Computed values

[r²SCAN+D4] In5Al2P4As3 (space group R3m), +0.8% (0001) biaxial strain: calculated electronic band gap = 1.0 eV
[SOGGA] Sr3PdAs4 (space group Immm), under biaxial strain of +2.4% in the (001) plane, other dimensions fixed: calculated electronic band gap = 0.0 eV